Calculated properties

| Compound | Case | Theory | Remark | Result |
|---|---|---|---|---|
| gaseous Hf(OMe)3(SMe) | name: (methanethiolato)trimethoxohafnium | ωB97M-V//ωB97X-D3(BJ) | the ion is at best metastable | Hf 5d contribution to the orbital occupied by the extra electron at the optimized anion geometry 48 %; Hf 6s contribution to the orbital occupied by the extra electron at the optimized anion geometry 32 %; S 3p contribution to the orbital occupied by the extra electron at the optimized anion geometry 5 %; proportion of the added electron's orbital lying outside the occupied shells of the free atoms at the optimized anion geometry 9 %; r_rms (added-electron orbital, anion at its optimized geometry) 2.1 Å |
| gaseous HfHF2 | name: difluorohydridohafnium | ωB97M-V//ωB97X-D3(BJ) | - | Hf 5d contribution to the orbital occupied by the extra electron at the optimized anion geometry 48 %; Hf 6s contribution to the orbital occupied by the extra electron at the optimized anion geometry 44 %; proportion of the added electron's orbital lying outside the occupied shells of the free atoms at the optimized anion geometry 6 %; r_rms (added-electron orbital, anion at its optimized geometry) 2.1 Å |
| gaseous HfMe(NMe2)2 | name: bis(dimethylamido)(methyl)hafnium | ωB97M-V//ωB97X-D3(BJ) | - | Hf 5d contribution to the orbital occupied by the extra electron at the optimized anion geometry 48 %; Hf 6s contribution to the orbital occupied by the extra electron at the optimized anion geometry 34 %; proportion of the added electron's orbital lying outside the occupied shells of the free atoms at the optimized anion geometry 10 %; r_rms (added-electron orbital, anion at its optimized geometry) 2.5 Å |
| gaseous HfHF3 | name: trifluorohydridohafnium | ωB97M-V//ωB97X-D3(BJ) | - | Hf 5d contribution to the orbital occupied by the extra electron at the optimized anion geometry 54 %; Hf 6s contribution to the orbital occupied by the extra electron at the optimized anion geometry 29 %; H 1s contribution to the orbital occupied by the extra electron at the optimized anion geometry 4 %; proportion of the added electron's orbital lying outside the occupied shells of the free atoms at the optimized anion geometry 10 %; r_rms (added-electron orbital, anion at its optimized geometry) 1.9 Å |
| gaseous HfCl(NH2)2 | name: diamidochlorohafnium | ωB97M-V//ωB97X-D3(BJ) | - | Hf 5d contribution to the orbital occupied by the extra electron at the optimized anion geometry 44 %; Hf 6s contribution to the orbital occupied by the extra electron at the optimized anion geometry 43 %; proportion of the added electron's orbital lying outside the occupied shells of the free atoms at the optimized anion geometry 9 %; r_rms (added-electron orbital, anion at its optimized geometry) 2.4 Å |
| gaseous HfS | name: hafnium monosulfide | ωB97M-V//ωB97X-D3(BJ) | - | Hf 5d contribution to the orbital occupied by the extra electron at the optimized anion geometry 94 %; proportion of the added electron's orbital lying outside the occupied shells of the free atoms at the optimized anion geometry 6 %; r_rms (added-electron orbital, anion at its optimized geometry) 1.5 Å |
| gaseous HfMe2 | name: dimethylhafnium | ωB97M-V//ωB97X-D3(BJ) | - | Hf 5d contribution to the orbital occupied by the extra electron at the optimized anion geometry 92 %; proportion of the added electron's orbital lying outside the occupied shells of the free atoms at the optimized anion geometry 7 %; r_rms (added-electron orbital, anion at its optimized geometry) 1.7 Å |
| gaseous HfCpMe2 | name: (cyclopentadienyl)dimethylhafnium | ωB97M-V//ωB97X-D3(BJ) | - | Hf 5d contribution to the orbital occupied by the extra electron at the optimized anion geometry 56 %; Hf 6s contribution to the orbital occupied by the extra electron at the optimized anion geometry 22 %; C 2p contribution to the orbital occupied by the extra electron at the optimized anion geometry 12 %; proportion of the added electron's orbital lying outside the occupied shells of the free atoms at the optimized anion geometry 6 %; r_rms (added-electron orbital, anion at its optimized geometry) 2.3 Å |
| gaseous HfCp2Me2 | name: bis(cyclopentadienyl)dimethylhafnium | ωB97M-V//ωB97X-D3(BJ) | more diffuse functions might bind the anion more; the ion is at best metastable | Hf 5d contribution to the orbital occupied by the extra electron at the optimized anion geometry 52 %; C 2p contribution to the orbital occupied by the extra electron at the optimized anion geometry 34 %; H 1s contribution to the orbital occupied by the extra electron at the optimized anion geometry 4 %; proportion of the added electron's orbital lying outside the occupied shells of the free atoms at the optimized anion geometry 7 %; r_rms (added-electron orbital, anion at its optimized geometry) 2.2 Å |
| gaseous Hf(OtBu)4 | name: tetrakis(tert-butoxo)hafnium | ωB97M-V//ωB97X-D3(BJ) | the ion is at best metastable | Hf 5d contribution to the orbital occupied by the extra electron at the optimized anion geometry 57 %; Hf 6s contribution to the orbital occupied by the extra electron at the optimized anion geometry 33 %; proportion of the added electron's orbital lying outside the occupied shells of the free atoms at the optimized anion geometry 4 %; r_rms (added-electron orbital, anion at its optimized geometry) 1.9 Å |
| gaseous HfI(NMe2) | name: (dimethylamido)iodohafnium | ωB97M-V//ωB97X-D3(BJ) | - | Hf 5d contribution to the orbital occupied by the extra electron at the optimized anion geometry 91 %; proportion of the added electron's orbital lying outside the occupied shells of the free atoms at the optimized anion geometry 6 %; r_rms (added-electron orbital, anion at its optimized geometry) 1.6 Å |
| gaseous HfBr | name: hafnium monobromide | ωB97M-V//ωB97X-D3(BJ) | - | Hf 5d contribution to the orbital occupied by the extra electron at the optimized anion geometry 87 %; proportion of the added electron's orbital lying outside the occupied shells of the free atoms at the optimized anion geometry 10 %; r_rms (added-electron orbital, anion at its optimized geometry) 1.7 Å |
| gaseous HfCl(NH2) | name: amidochlorohafnium | ωB97M-V//ωB97X-D3(BJ) | - | Hf 5d contribution to the orbital occupied by the extra electron at the optimized anion geometry 93 %; proportion of the added electron's orbital lying outside the occupied shells of the free atoms at the optimized anion geometry 6 %; r_rms (added-electron orbital, anion at its optimized geometry) 1.6 Å |
| gaseous HfEt(NMe2)2 | name: bis(dimethylamido)(ethyl)hafnium | ωB97M-V//ωB97X-D3(BJ) | more diffuse functions might bind the anion more | Hf 5d contribution to the orbital occupied by the extra electron at the optimized anion geometry 52 %; Hf 6s contribution to the orbital occupied by the extra electron at the optimized anion geometry 33 %; proportion of the added electron's orbital lying outside the occupied shells of the free atoms at the optimized anion geometry 8 %; r_rms (added-electron orbital, anion at its optimized geometry) 2.5 Å |
| gaseous HfHF | name: fluorohydridohafnium | ωB97M-V//ωB97X-D3(BJ) | - | Hf 5d contribution to the orbital occupied by the extra electron at the optimized anion geometry 90 %; Hf 6s contribution to the orbital occupied by the extra electron at the optimized anion geometry 4 %; proportion of the added electron's orbital lying outside the occupied shells of the free atoms at the optimized anion geometry 6 %; r_rms (added-electron orbital, anion at its optimized geometry) 1.6 Å |
| gaseous HfCl2(NEt2) | name: dichloro(diethylamido)hafnium | ωB97M-V//ωB97X-D3(BJ) | - | Hf 5d contribution to the orbital occupied by the extra electron at the optimized anion geometry 48 %; Hf 6s contribution to the orbital occupied by the extra electron at the optimized anion geometry 44 %; proportion of the added electron's orbital lying outside the occupied shells of the free atoms at the optimized anion geometry 6 %; r_rms (added-electron orbital, anion at its optimized geometry) 2.1 Å |